diffusion of the O interstitial or interstitialcy along the (10-13) twin boundary in WC-type TaN was studied in DFT-PBEsol (remark: not checked against measurements), where its migration activation energy Ea,m parallel to [1-210] equals 1.91 eV, its migration activation energy Ea,m parallel to [30-3-2] equals 4.57 eV, its minimum migration barrier over directions, relative to the bulk value equals -1.69 eV and its migration barrier in the easiest direction minus the bulk's, plus the segregation energy equals -4.95 eV.

A tantalum substitutional on silicon in 4H-SiC (#186) (4H polytype, quasi-cubic (k) Si site, charge +1) was studied in PBEsol (partly with r²SCAN force constants) + T-matrix (remark: not checked against measurements; the defect's scattering is probably a little low; a charged defect's resonance can depend on the cell's size; from a small supercell, whose images affect the defect strongly), where its lowest resonance frequency of phonon scattering from scattering phase shifts, sharp and broad resonances alike equals 3.4 THz.